DFT results

At the DFT-PBEsol level, Co2IrPd2Si5 in P4mm, tetragonal (at a pressure of 9 GPa) shows a density of states within about 0.2 eV of the Fermi level of 0.545 states/eV per atom.
According to WC, Fe2PtCo in Cmmm has a density of states within about 0.2 eV of the Fermi level of 0.886 states/eV per atom, a mean Fermi velocity of 3.164 10⁵ m/s, a spin polarisation near the Fermi level of -55.33 % and a largest spin moment on one atom of 2.686 μB.
At the DFT-PBEsol level, CaCuP in P63/mmc, hexagonal (uniaxial [0001] strain of -1.5%) shows a density of states within about 0.2 eV of the Fermi level of 0.148 states/eV per atom, an energy relative to the unstrained cell of 1.085 meV/atom and a uniaxial stress, positive in tension of -1.365 GPa.
At the DFT-PBE level, NiAuSn8 in C222 (-2.4% biaxial strain in the (100) plane) shows a density of states within about 0.2 eV of the Fermi level of 0.374 states/eV per atom.
At the DFT-PBEsol level, MoN2V in P3m1, trigonal (biaxially strained by -1.5% in the (0001) plane, cell otherwise fixed) shows a density of states within about 0.2 eV of the Fermi level of 0.382 states/eV per atom, an energy relative to the unstrained cell of 11.42 meV/atom and a mean in-plane stress, positive in tension of -13.51 GPa.
According to LAK, O3PbSr in Pm-3m, cubic (remark: doubtful) has a density of states within about 0.2 eV of the Fermi level of 0.075 states/eV per atom.
At the DFT (LDA) level, AgAl2Ti in P4/mmm, tetragonal (at a pressure of 3 GPa) shows a density of states within about 0.2 eV of the Fermi level of 0.469 states/eV per atom and a mean Fermi velocity of 4.664 10⁵ m/s.
According to DFT-PBE, AlCu in R-3m, rhombohedral has a density of states within about 0.2 eV of the Fermi level of 0.330 states/eV per atom.
According to DFT-PBEsol, A15 HgTi3 in Pm-3n, cubic (remark: doubtful: the average over energy may be far from the value at the Fermi level itself, and can even change the other way) has a density of states within about 0.2 eV of the Fermi level of 0.880 states/eV per atom.
According to DFT-r2SCAN, K in Im-3m has a density of states within about 0.2 eV of the Fermi level of 0.702 states/eV per atom and a mean Fermi velocity of 8.991 10⁵ m/s.
At the LDA (VWN) level, N4TiZr3 in P4/mmm, tetragonal shows a density of states within about 0.2 eV of the Fermi level of 0.380 states/eV per atom.
At the DFT-PBEsol level, B2CCeNi2 in I4/mmm, tetragonal shows a density of states within about 0.2 eV of the Fermi level of 0.962 states/eV per atom.
According to DFT (LDA), Fe2CoNi in Pmmm (+2% biaxial strain in the (001) plane, other dimensions held) has a density of states within about 0.2 eV of the Fermi level of 1.619 states/eV per atom, a mean Fermi velocity of 2.081 10⁵ m/s, a spin polarisation near the Fermi level of 30.29 %, a largest spin moment on one atom of 1.899 μB and a mean in-plane stress, positive in tension of 9.923 GPa.
According to DFT-PBEsol, AgCa2Sn in Amm2, orthorhombic has a density of states within about 0.2 eV of the Fermi level of 0.488 states/eV per atom.
At the DFT (LDA) level, CoNiRu2 in P-6m2, hexagonal (using the MoRu2Co cell parameters) shows a density of states within about 0.2 eV of the Fermi level of 1.252 states/eV per atom, a mean Fermi velocity of 3.068 10⁵ m/s, a spin polarisation near the Fermi level of 11.54 % and a largest spin moment on one atom of 1.061 μB.
At the DFT-r2SCAN level, Cu2ErY in Fm-3m, cubic shows a density of states within about 0.2 eV of the Fermi level of 0.856 states/eV per atom, a mean Fermi velocity of 3.444 10⁵ m/s, a spin polarisation near the Fermi level of -38.02 %, a shear modulus (Hill average) of 37.47 GPa, a Young's modulus (Hill average) of 96.22 GPa and an elastic constant C11 of 121.5 GPa.
According to DFT-PBEsol, AgCuSe in P4/nmm (+1.5% uniaxial strain along [110]) (remark: doubtful) has a density of states within about 0.2 eV of the Fermi level of 0.097 states/eV per atom.
At the DFT-PBEsol level, rocksalt AsIn in Fm-3m, cubic (biaxially strained by +1.6% in the (111) plane, cell otherwise fixed) shows a density of states within about 0.2 eV of the Fermi level of 0.582 states/eV per atom, a mean Fermi velocity of 8.329 10⁵ m/s, an energy relative to the unstrained cell of 5.543 meV/atom and a mean in-plane stress, positive in tension of 2.324 GPa.
According to DFT-PBEsol, Ge2NiPt in Pmn21, orthorhombic (ε_biax = +1% in the (001) plane) has a density of states within about 0.2 eV of the Fermi level of 0.303 states/eV per atom, an energy relative to the unstrained cell of 1.683 meV/atom and a mean in-plane stress, positive in tension of 2.060 GPa.
At the DFT-PBEsol level, Au3Ni3Sn2 in R-3m, rhombohedral (ε_biax = -0.75% in the (11-20) plane) shows a density of states within about 0.2 eV of the Fermi level of 0.455 states/eV per atom, an energy relative to the unstrained cell of 0.407 meV/atom and a mean in-plane stress, positive in tension of -0.652 GPa.
According to DFT-PBE, Cu3Ni in Pmmm, orthorhombic (ε_biax = -3.6% in the (001) plane) has a density of states within about 0.2 eV of the Fermi level of 0.489 states/eV per atom, a mean Fermi velocity of 5.194 10⁵ m/s and a mean in-plane stress, positive in tension of -9.680 GPa.
According to rev-vdW-DF2, PtSeTe in P3m1, trigonal has a density of states within about 0.2 eV of the Fermi level of 0.348 states/eV per atom.
According to revPBE, HfN2Nb in P-6m2, hexagonal (ε_biax = +1% in the (0001) plane) has a density of states within about 0.2 eV of the Fermi level of 0.383 states/eV per atom and a mean Fermi velocity of 4.397 10⁵ m/s.
At the DFT-PBEsol level, cubic CZr shows a density of states within about 0.2 eV of the Fermi level of 0.153 states/eV per atom and a mean Fermi velocity of 5.618 10⁵ m/s.